We ran PBE0-D3(BJ)/SMD//B3LYP-D4 on the aqueous reaction between B(NH2)2(NHB(OH)2) and H2O yielding B(NH2)3 plus B(OH)3 (undissociated species, c = 1 mol/L, pure H2O as implicit solvent only) (remark: checked against only a few measurements) and found that its Gibbs energy of reaction at 25 °C is -35.4 kJ/mol.
We ran RPBE on rescaled r2SCAN geometries on the V_Ti–O complex in AlTi (P4/mmm, #123) (2 Al and 3 Ti around the oxygen atom) (remark: not checked against measurements; run without spin, though r2SCAN would give the crystal moments) and found that its binding energy of interstitial O to the vacancy (positive if they attract, without zero-point energy) is 0.45 eV and its binding energy of interstitial O to the vacancy (positive if they attract, with zero-point energy from r2SCAN) is 0.47 eV.
We ran r2SCAN+rVV10 on a free-standing (101) film of 12 cation layers cut from polar orthorhombic (Pca21) HfO2 (polar axis c, bare) (remark: not checked against measurements; it may have no barrier to the lower form; only metastable) and found that its polar displacement in the film's middle as a share of the bulk's (along the bulk's direction) is 58 %, its polar displacement of the cations relative to the anions in the film's middle (in-plane magnitude) is 0.165 Å and its polar displacement of the cations relative to the anions in the film's middle (toward the positive face) is 0.071 Å.
We ran ωB97M-V//ωB97X-D3(BJ) on the gas-phase dissociation SiMeF⁻ → SiMe + F⁻ (remark: not checked against measurements) and found that its dissociation energy at 0 K is 3.32 eV.
When I⁻ formation via the gas-phase ion-pair process LiI + e → I⁻ + Li⁺ + e is calculated with r2SCAN-D4//ωB97X-D3(BJ) (remark: not checked against measurements), the thermochemical threshold energy at 0 K is 5.85 eV.
When Rh(hfac)(CO)2 adsorbed on Rh(211) (hfac: hexafluoroacetylacetonate) is calculated with RPBE//rev-vdW-DF2 (remark: the same calculation in rev-vdW-DF2 missed its lab check), the adsorption energy (negative if bound) is -1.36 eV and the formation energy (against Rh(s), CH4(g), H2O(g), HF(g) and H2(g)) is 14.18 eV.
We ran HSE06 on the iron interstitial (Fe_i) in GaP (remark: a lower state may be missing; this method missed its lab check) and found that its highest stable charge is 2 e and its lowest stable charge is 0.00 e.
We ran r2SCAN on the Σ83 (119)[1-10] symmetric tilt grain boundary in rock-salt MgO and found that its radius of the largest interstitial hole, to the nearest nucleus is 3.30 Å.
When interstitial oxygen in amorphous gallium zinc oxide (Ga:Zn = 1:5) (at a site where it rests at charge 0 as a peroxide ion, with O bonded to Zn at 2.01 Å, Zn at 2.05 Å, Zn at 2.08 Å, and O bonded to Zn at 2.00 Å, Zn at 2.14 Å, Fermi level at the conduction band minimum, against ½O2) is calculated with DD-PBE0 (remark: a learned potential made the glass; not checked against measurements, and a related check on crystals missed; a single hole may be bound too weakly; one site in one model; a lower form of another sort isn't counted), the formation energy (charge -1) is -0.22 eV.
We ran B2GP-PLYP-D3(BJ)//ωB97X-D3(BJ) on the gas-phase dissociative ionization e⁻ + Ru(acac)2(CO)2 → Ru(acac)(CO)2 + acac⁺ (rearranged) + 2 e⁻ (acac: acetylacetonato) (remark: not checked against measurements) and found that its thermochemical threshold energy at 0 K is 11.56 eV.
We ran LC-ωPBE-D3(BJ)/SMD//B3LYP-D4 on the aqueous cleavage of the Si-Si bond of SiH2(OH)-SiH2CH3 (a cluster model of carbon-doped silicon) by HF2⁻ (3 extra explicit H2O, [etchant] = 1 M, associative pathway) (remark: this method missed its lab check; the change with temperature is unreliable) and found that its log10 of the Eyring rate per bond in s⁻¹ (80 °C, 1 mol/L of etchant) is -5.0.
When amorphous W45N30O25 (a-W45N30O25) (rapidly cooled from the liquid state) is calculated with PBEsol (remark: not fully relaxed; a learned potential made the glass), the shortest distance from O to the nearest O is 2.34 Å, the shortest distance from O to the nearest N is 2.30 Å, the shortest distance from O to the nearest W is 1.73 Å, the shortest distance from N to the nearest N is 2.39 Å, the shortest distance from N to the nearest W is 1.79 Å and the shortest distance from W to the nearest W is 2.50 Å.
When the surface reaction PH_ad → H_ad + P_ad on the Ni termination of δ-Ni2Si(100) (unit cell with b < a < c) is calculated with rev-vdW-DF2 (remark: not checked against measurements; the surface itself rearranges), the reaction energy (each species adsorbed separately) is -0.37 eV.
We ran binary-encounter-Bethe (BEB) theory on Hartree-Fock orbitals with an ωB97M-V threshold on gaseous InH2(OiPr) (name: dihydrido(isopropoxo)indium) (remark: not checked against measurements) and found that its peak total electron-impact ionization cross section is 14.8 Å² and its electron energy at the peak of the ionization cross section is 78 eV.
When a Pca2_1 ZrO2 (101) slab in vacuum (3 cation layers) (polar along c, both faces bare and identified by their as-cleaved polarity) is calculated with one-shot HSE06 on r2SCAN+rVV10 orbitals and geometries (remark: not checked against measurements; the film left that phase as it relaxed, and what it became depends on the search), the excess energy per surface area (mean of both faces, relative to the crystal) is 1.441 J/m² and the energy relative to the bulk monoclinic (P21/c) phase is 1174.2 meV per cation.
When gaseous SnFCl3 (name: trichlorofluorotin) is calculated with PBE0-D3(BJ)//ωB97X-D3(BJ) (remark: not checked against measurements), the vertical ionization energy is 11.89 eV, the adiabatic ionization energy is 11.38 eV, the vertical electron affinity is 1.37 eV, the adiabatic electron affinity is 2.56 eV and the anion vertical detachment energy is 3.63 eV.
When the initially clean α-Al2O3(0001) surface after adsorption of 7.3 HCl molecules per nm² (cell area 1.37 nm²) is calculated with r2SCAN+rVV10 (remark: a rebuilt layer, which a real surface needn't reach), the mean Bader charge (added Cl bonded to 1 Al) is -0.82 e and the mean Cl-Al bond length (added Cl bonded to 1 Al) is 2.094 Å.
We ran HSE06 on r2SCAN geometries on a Ga atom (bonded to 5 O; 3.43 Å from the defect) at an O vacancy (charge 0; the missing O was bonded to 3 In; nearest metals In at 1.9 Å, In at 2.0 Å, In at 2.1 Å, Zn at 2.9 Å and Ga at 3.4 Å) in amorphous InGaZnO4 (cooled at 3 K/ps) (remark: such values missed their lab check; a learned potential made the glass) and found that its quadrupole coupling C_Q of ⁷¹Ga is -21.8 MHz.
When the etch step (*O)3Si(OH) + HCl(g) → (*O)2SiCl(OH) + *OH (HCl breaking the Si-O back bond) on a-SiO2 surface, OH coverage 4.1 nm⁻² (starting geometry around one Si atom: Si-O bonds of 1.59, 1.61, 1.64 and 1.65 Å, in a cell of 1.45 nm²) is calculated with r2SCAN+rVV10 (remark: one patch of a glass that a learned potential made; one site of one small amorphous model; the surface is metastable, as it has a lower form), the zero-point correction to the activation barrier (from the adsorbed state) is 0.04 eV, the zero-point correction to the transition-state energy (relative to the separated reactants) is 0.10 eV, the zero-point correction to the adsorption energy before reaction is 0.06 eV and the zero-point correction to the reaction energy (from the separated reactants to the product) is 0.13 eV.
When the reaction Pb(acac)* + F* → Pb vacancy + PbF(acac)(g) at a top Pb atom (originally bonded to 7 F) on β-PbF2(111) slab (cell area 1.35 nm²) is calculated with HSE06-D3(BJ)//r2SCAN+rVV10 (remark: not checked against measurements; the vacancy's form may be peculiar to r2SCAN+rVV10), the desorption energy of the etch product is 2.73 eV.
When GaN in the NaCl (B1) structure containing 41.7% indium on the metal sites (zero pressure, one Ga28In20N48 SQS) is calculated with HSE06 on r2SCAN+rVV10 geometries (remark: not checked against measurements), the highest filled level relative to the wurtzite phase's (aligned at the anions) is 0.14 eV and the lowest empty level relative to the wurtzite phase's (aligned at the anions) is 0.15 eV.
When an In atom (bonded to 6 O; 3.04 Å from the defect) at interstitial H (charge -1; as a hydroxyl; nearest metals Zn at 2.5 Å, Ga at 2.6 Å, In at 2.8 Å, In at 2.9 Å and In at 3.0 Å) in amorphous In-Ga-Zn oxide (In:Ga:Zn = 2:3:1) is calculated with LAK on r2SCAN geometries (remark: such values missed their lab check, which had only other elements; a learned potential made the glass; metals trap two of the electrons, and in HSE06 such forms are almost never as stable as charge +1; includes a lasting rearrangement of the glass), the quadrupole coupling C_Q of ¹¹⁵In is -195 MHz.
When EtSH adsorbed on Ge(100)-(2×1), with one OH and one H on each dimer, and every OH on the same side of the row (molecularly adsorbed at 0.78 per nm²) is calculated with HSE06-D3//r2SCAN+rVV10 (remark: not checked against measurements), the adsorption energy (negative if bound) is -0.63 eV.
We ran ωB97M(2) with measured sublimation enthalpies and rev-vdW-DF2's formation energy of the solid on the reaction CoH(PF3)4(g) + 2 Al(CH3)2Cl(g) → CoAl(s) + Al(CH3)Cl2(g) + 4 PF3(g) + 2 CH3(g) + CH4(g) (remark: the same calculation in ωB97M-V missed its lab check) and found that its reaction enthalpy at 298 K is 5.99 eV.